Ba3SrO4 (space group Pm-3m) was studied in the study of doping limits (r2SCAN, against HSE06's band edges), where its n-type doping limit below the conduction-band bottom equals 0.41 eV.